crystal & case & functional & remark & Rh 3d5/2 XPS peak position on a Fermi-referenced binding-energy scale calibrated with one measured line [eV] & Rh 3d5/2 chemical shift referenced to the substrate's own Rh 3d5/2 line [eV] & initial-state component of the Rh 3d5/2 binding energy shift with respect to the substrate line [eV] & final-state (screening) contribution to the Rh 3d5/2 binding energy shift from the substrate line [eV] \\
\hline
adsorbate-free Rh (111) facet & surface Rh atom (bonded to 9 Rh, and to N of the adsorbate; 0.1 Å above the adsorbate-free surface's top heavy atom) beside intact adsorbed MeNH2, coverage 1.01 per nm² & r²SCAN ΔSCF on r²SCAN+rVV10 geometries & its lab check passed, but had no case like this & 307.20 & -0.02 & -0.19 & 0.17 \\